We ran PBEsol + Kubo-Greenwood on random substitution of calcium by aluminum in tetragonal Al4Ca in I4/mmm (c = 6.0/100 per lattice site, or 30% relative to Ca sites only, static ions, directional average) (remark: not checked against measurements; the lattice partly rebuilt itself on relaxing; a cell changed shape, which a film might not allow) and found that its ρ_res is 59.5 μΩ cm and its ratio of residual resistivity ρ_0 to defect content is 9.9 μΩ cm per % of sites.
When adsorbed HCOO on the (111) surface of nickel (0.85 nm² of surface per periodic cell) is calculated with rev-vdW-DF2, the φ (coverage 8.3 nm⁻²) is 5.01 eV, the layer-averaged Bader charge of the adsorbates at a surface density of 8.3 nm⁻² is -0.55 e, the φ (coverage 9.4 nm⁻²) is 5.78 eV and the layer-averaged Bader charge of the adsorbates at a surface density of 9.4 nm⁻² is -0.55 e.
We ran LAK on r2SCAN geometries on a Zn atom (bonded to 4 O; 3.89 Å from the defect) at an O vacancy holding one H (charge +1; as H on metal; the missing O was bonded to 1 In and 2 Zn; nearest metals Zn at 1.8 Å, In at 2.0 Å, Zn at 3.0 Å, Zn at 3.1 Å and Ga at 3.1 Å) in amorphous InGaZnO_x (In/Ga/Zn molar ratio 1/1/4) (remark: such values missed their lab check; a learned potential made the glass) and found that its nuclear quadrupole coupling constant C_Q of ⁶⁷Zn is 22.1 MHz.
When the reaction O-H* + Ru(tmm)(CO)3 → O-Ru(CO)3(tmm·H)* (Ru(tmm)(CO)3 = tricarbonyl(trimethylenemethane)ruthenium) at a full inhibitor layer of butanoic acid (bound by nPrCOOH + OH* → C4H7O2* + H2O; 0.7 per nm²) on methyl-terminated amorphous SiO2 with residual OH (2.8 Si-CH3 and 1.4 OH per nm²), a model of SiOCH (surface cell area 1.45 nm², p = 10 Pa) is calculated with transition-state theory on HSE06-D3(BJ)//r2SCAN+rVV10 (remark: not checked against measurements; one patch of a glass that a learned potential made; the slab may have a lower form; with estimated vibrations), the log10 of the surface reaction rate constant relative to the adsorbed state, k in s⁻¹, T = 250 °C is -13.3.
We ran PBEsol on r2SCAN geometries on the Si_N defect in trigonal tantalum heminitride in P-31m (energetically preferred site among the inequivalent ones) (remark: not checked against measurements) and found that its defect formation energy of dissolved Si, chemical potentials set by bulk Si and N2 is 5.29 eV.
We ran transition-state theory on rev-vdW-DF2//r2SCAN+rVV10 on the etch step (*Ge)2(*GeF)SiF + HF(g) → (*Ge)2SiF2 + *GeHF (HF breaking the Si-Ge dimer bond; Ge in place of three of the site's Si neighbours) on silicon (100)-(2×1) with a single fluorine on each dimer atom (simulation cell with a 1.18 nm² cross-section parallel to the surface) (remark: r2SCAN+rVV10 missed its lab check on barriers) and found that its log10 of the rate per empty site in s⁻¹ for gas-phase reactant at 1 Torr crossing the barrier at 25 °C is -11.5, its log10 of the rate per empty site in s⁻¹ for gas-phase reactant at 1 Torr crossing the barrier at 250 °C is -5.3, its log10 of the rate per empty site in s⁻¹ for gas-phase reactant at 1 Torr crossing the barrier at 600 °C is -1.8, its log10 k_ads→TS (s⁻¹) at 25 °C, adsorbed state as reactant is -7.1, its log10 k_ads→TS (s⁻¹) at 250 °C, adsorbed state as reactant is 1.5 and its log10 k_ads→TS (s⁻¹) at 600 °C, adsorbed state as reactant is 6.1.
We ran ωB97M(2)//PBE0-D3(BJ) on the gas-phase reaction SiF3(NHiPr) → SiHF3 + HN=CMe2 (remark: not checked against measurements) and found that its ΔrH(298 K) is 154.8 kJ mol⁻¹.
When the gas-phase reaction [InHMe2]2 → 2 InHMe2 is calculated with PBE0-D3(BJ) (remark: not checked against measurements), the ΔH_diss(298 K) is 99.4 kJ mol⁻¹ and the ΔS_rxn at 298 K and 1 bar is 184 J/(mol K).
We ran B2GP-PLYP-D3(BJ)//ωB97X-D3(BJ) on the gas-phase ion-pair dissociation e⁻ + WClBr3 → WBr3⁺ + Cl⁻ + e⁻ (remark: not checked against measurements; a ground state's spin is unsure) and found that its reaction threshold energy from thermochemistry at 0 K is 8.32 eV.
When a surface Mo atom (bonded to 10 Mo, and to 2 C of the adsorbate; 0.1 Å above the adsorbate-free surface's top heavy atom; one of 3 alike) beside the adsorbed product of the step RuCp2 → Ru(C5H5)* + C5H5* on pristine molybdenum (110) substrate (coverage = 0.89/nm2) is calculated with r2SCAN ΔSCF on r2SCAN+rVV10 geometries (remark: its lab check passed, but had no case like this; the product may have lower forms), the BE(Mo 3d5/2) relative to the Fermi edge with single-line experimental calibration is 227.83 eV, the Mo 3d5/2 CLS relative to the substrate component is -0.07 eV, the Mo 3d5/2 CLS in the initial-state approximation, relative to the substrate peak is 0.06 eV and the core-hole screening contribution to the Mo 3d5/2 BE shift relative to the substrate signal is -0.13 eV.
When the Ge + Au system (two neutral atoms in free space) (lowest electronic state found, head-on collision, vs. center-of-mass energy) is calculated with scalar-relativistic MP2 (remark: not checked against measurements), the minimum internuclear distance at a collision energy of 1 eV is 1.800 Å, the minimum internuclear distance at a collision energy of 3 eV is 1.729 Å, the minimum internuclear distance at a collision energy of 10 eV is 1.585 Å, the minimum internuclear distance at a collision energy of 30 eV is 1.394 Å, the minimum internuclear distance at a collision energy of 100 eV is 1.151 Å and the minimum internuclear distance at a collision energy of 300 eV is 0.919 Å.
We ran r2SCAN+rVV10 on the reaction CH3* + H* → CH4(g) (recombinative desorption) at two neighbouring top atoms (In-CH3 and Ga-H) on H-precovered GaN(0001), reaction site excepted (3/4 ML H, 1.05 nm² supercell) and found that its transition-state interatomic distance of the C–H bond made in the reaction is 1.34 Å, its R(In-C) in the transition-state geometry, bond broken is 2.39 Å, its R(Ga-H) in the transition-state geometry, bond broken is 2.01 Å and its lower-bound estimate of the transition structure's imaginary frequency is 1078 cm⁻¹.